Within r2SCAN on HSE06 geometries, the gold-antimony pair (Au_Si–Sb_Si) in Si (charge -1, spin 1/2, about Cs symmetry, nucleus: Au with 3 Si at 2.35 to 2.37 Å and 1 Sb at 2.64 Å, part of the defect and with the most spin) (remark: transition-metal guests' couplings missed their lab check; the orbital term is left out, and may be large) is found to have an A_iso(¹⁹⁷Au) of -42.9 MHz and a dipolar part T of the ¹⁹⁷Au hyperfine coupling (A∥ = a_iso + 2T) of 19.4 MHz.
Au on Ga's site in zinc-blende GaAs in F-43m (charge +1, spin 3/2, about C3v symmetry, nucleus: Au with 4 As at 2.51 to 2.53 Å, part of the defect and with the most spin) was studied in DD-PBE0 on HSE06 geometries (remark: transition-metal guests' couplings missed their lab check; the ground state is unsure; the orbital term is left out, and may be large), where its A_iso(¹⁹⁷Au) equals -31.8 MHz and its dipolar part T of the ¹⁹⁷Au hyperfine coupling (A∥ = a_iso + 2T) equals 1.17 MHz.
A gold-for-zirconium substitution in baddeleyite (ZrO2) (charge 0, spin 1/2, about C1 symmetry, nucleus: Au with 4 O at 1.94 to 2.01 Å, part of the defect, 3.03 Å from the atom with the most spin) was studied in PBEsol on HSE06 geometries (remark: transition-metal guests' couplings missed their lab check; this charge is never the stable one), where its A_iso(¹⁹⁷Au) equals 12.7 MHz and its dipolar part T of the ¹⁹⁷Au hyperfine coupling (A∥ = a_iso + 2T) equals 0.73 MHz.